First-principles data

Q: What does ωB97M-V//r2SCAN+rVV10 give for SiCl2/hydroxylated α-Al2O3(0001), bridging OH density 15.3 nm⁻² (0.73 intact molecules per nm²) (remark: not checked against measurements)?
A: The adsorption energy (negative if bound) is -1.57 eV.

Task: estimate the RPA@PBEsol//r2SCAN+rVV10 result for HF adsorbed on β-Si3N4(10-10) with 4.5 NH2 and 4.5 NH per nm² (coverage 0.76 per nm², intact) (remark: not checked against measurements).
Answer: adsorption energy (negative if bound) -0.62 eV

Q: What does RPBE-D3//r2SCAN+rVV10 give for atomic H adsorbed on fluorinated MgO(111), with 13.1 bridging F per nm² (coverage of 1.09 nm⁻²) (remark: not checked against measurements)?
A: The adsorption energy (negative if bound) is -0.04 eV and the adsorption energy (against half a free H2 molecule) is 2.25 eV.

Q: What does rev-vdW-DF2//r2SCAN+rVV10 give for HfCl4 on GaN(0001) carrying Cl at a 3:4 ratio to the top Ga atoms (0.95 intact molecules per nm²) (remark: not checked against measurements; the slab has an unscreened polarization field; a bond of the surface opens)?
A: The adsorption energy (negative if bound) is -0.17 eV.

Task: estimate the HSE06-D3//r2SCAN+rVV10 result for atomic H on free-standing single-layer WS2 (coverage of 0.72 nm⁻²) (remark: not checked against measurements).
Answer: adsorption energy (negative if bound) -0.41 eV and adsorption energy (against half a free H2 molecule) 1.86 eV

Q: What does rev-vdW-DF2 give for the CH2CH2CH2CH2CH2CH2 ring adsorbed on Rh(211) (remark: this method missed its lab check)?
A: The adsorption energy (negative if bound) is -0.79 eV and the formation energy (against CH4(g) and H2(g)) is 3.03 eV.

Q: What does rev-vdW-DF2 give for atomic Cl adsorbed on Ni/Si-terminated NiSi(111) precovered with 6.9 Cl per nm² (cell cross-section 1.16 nm^2) (remark: this method missed its lab check on clean surfaces; the layer rearranges into a higher form than its reference, and a lower one may exist)?
A: The adsorption energy (negative if bound) is -3.00 eV and the change in adsorption energy from the clean surface (positive if weaker) is 0.84 eV.

Q: What does ωB97M-V//r2SCAN+rVV10 give for GeH4/Si(100)-(2×1)-H (one H bonded to each dimer atom) (0.85 intact molecules per nm²) (remark: not checked against measurements)?
A: The adsorption energy (negative if bound) is -0.27 eV.

Q: What does RPBE//rev-vdW-DF2 give for the AlH3(N(CH3)3) surface species on W(110) (remark: the same calculation in rev-vdW-DF2 missed its lab check)?
A: The adsorption energy (negative if bound) is -2.93 eV and the formation energy (against Al(s), CH4(g), NH3(g) and H2(g)) is 0.44 eV.

Q: What does RPBE-D3//r2SCAN+rVV10 give for CH4 adsorbed on a bare GaAs(110) slab (0.74 intact molecules per nm²) (remark: the same calculation in r2SCAN+rVV10 missed its lab check)?
A: The adsorption energy (negative if bound) is -0.16 eV.

Q: What does rev-vdW-DF2//r2SCAN+rVV10 give for H2O adsorbed on amorphous SiO2 with 2.1 OSiMe3 and 2.1 OH per nm² (0.69 intact molecules per nm²) (remark: not checked against measurements; distant slab atoms move, so it may depend on the cell's size; one small patch, and a learned potential made the glass; the surface is metastable, as it has a lower form)?
A: The adsorption energy (negative if bound) is -0.54 eV.

Q: What does r2SCAN+rVV10//rev-vdW-DF2 give for CH3NCCH2 on Si-terminated RhSi(011) (MnP prototype, axes b < a < c) (remark: the same calculation in rev-vdW-DF2 missed its lab check)?
A: The adsorption energy (negative if bound) is -2.54 eV and the formation energy (against CH4(g), NH3(g) and H2(g)) is 3.15 eV.

Task: estimate the rev-vdW-DF2 result for the CH2CCH2/Co(0001) adsorption system (remark: this method missed its lab check; the program warned about an electronic state).
Answer: adsorption energy (negative if bound) -1.80 eV and formation energy (against CH4(g) and H2(g)) 2.90 eV

Task: estimate the RPBE-D3//r2SCAN+rVV10 result for InMe3 adsorbed on 4H-SiC(0001), with one OH on each top Si atom (coverage 1.02 per nm², intact) (remark: not checked against measurements; an idealized termination).
Answer: adsorption energy (negative if bound) -0.53 eV

Task: estimate the optB88-vdW//rev-vdW-DF2 result for Al(N(CH3)2)Cl2 adsorbed on Al-terminated Al3Ta(110) (remark: the same calculation in rev-vdW-DF2 missed its lab check).
Answer: adsorption energy (negative if bound) -2.74 eV and formation energy (against Al(s), CH4(g), NH3(g), HCl(g) and H2(g)) -3.58 eV

Q: What does rev-vdW-DF2 give for CH2 adsorbate on the clean (110) surface of molybdenum (0.89 intact molecules per nm²) (remark: the same calculation in r2SCAN+rVV10 missed its lab check)?
A: The adsorption energy (negative if bound) is -4.90 eV.

Task: estimate the r2SCAN+rVV10 result for EtI adsorbed on hydroxylated monoclinic HfO2(-111), with 2.3 terminal OH and 2.3 bridging OH per nm² (coverage 0.76 per nm², intact) (remark: not checked against measurements).
Answer: adsorption energy (negative if bound) -0.85 eV

Task: estimate the RPBE result for O2 adsorbed on bare RuO2(110) (coverage 0.85 per nm², intact) (remark: the same calculation in r2SCAN+rVV10 missed its lab check; the slab's magnetism is unchecked).
Answer: adsorption energy (negative if bound) -0.57 eV

Task: estimate the HSE06-D3//r2SCAN+rVV10 result for O* on hydroxylated m-ZrO2(-111) at 4.5 bridging OH per nm² (coverage of 0.75 nm⁻²) (remark: not checked against measurements; a bond of the surface opens).
Answer: adsorption energy (negative if bound) -2.45 eV and adsorption energy (against half a free O2 molecule) 0.27 eV

Q: What does optB88-vdW//rev-vdW-DF2 give for CH3NH2 on the mixed aluminum/iridium-terminated IrAl (110) surface (remark: the same calculation in rev-vdW-DF2 missed its lab check)?
A: The adsorption energy (negative if bound) is -1.11 eV and the formation energy (against CH4(g), NH3(g) and H2(g)) is -0.08 eV.

Q: What does RPA@PBEsol//r2SCAN+rVV10 give for atomic F adsorbed on TiN(111), with a full layer of NH in the places of the next N (coverage of 1.08 nm⁻²) (remark: not checked against measurements; an idealized termination; a bond of the surface opens)?
A: The adsorption energy (negative if bound) is -3.58 eV.

Task: estimate the r2SCAN+rVV10//rev-vdW-DF2 result for Co(iPr-amd)2 adsorbed on Si-terminated CoSi2(111) precovered with 16.1 Si per nm² (1.49 nm² cell, iPr-amd: N,N'-diisopropylacetamidinate) (remark: the same calculation in rev-vdW-DF2 missed its lab check on clean surfaces; may be bound too weakly, as this method favours another spin).
Answer: adsorption energy (negative if bound) -1.28 eV

Q: What does rev-vdW-DF2//r2SCAN+rVV10 give for AlMe3 adsorbed on Si0.5Ge0.5(100), with OH on each dimer's Si and H on its Ge, on alternate sides of the row (0.82 intact molecules per nm²) (remark: not checked against measurements; one random arrangement of the alloy; counts from the monomer, though the vapour can be largely dimers; at best metastable, as a reacted form is lower in r2SCAN+rVV10)?
A: The adsorption energy (negative if bound) is -1.24 eV.

Q: What does rev-vdW-DF2 give for SiMeCl3 adsorbed on Ru(0001), with a quarter layer of O in hcp hollows (2×2) (0.99 intact molecules per nm²) (remark: not checked against measurements; at best metastable, as a reacted form is lower in r2SCAN+rVV10)?
A: The adsorption energy (negative if bound) is -0.70 eV.